Computed values

Formula; Space group; System; Theory; Remark; Result
monoclinic Cd5S2SeTe2; Cm, monoclinic; -; LDA; doubtful: it includes the strain energy of another functional's geometry; heat of formation -0.5 eV/atom
tetradymite-type Bi2Se2Te; -; silicon dopant on a selenium site, 1/14 substitution; r2SCAN+D3(BJ); -; "unit cell dimension a 4.233 angstrom; c lattice constant 29.33 angstrom; ⟨d_NN⟩ (dopant site, 3-fold coordination) 2.835 angstrom; lattice volume change on a per-atom basis -2.222 %"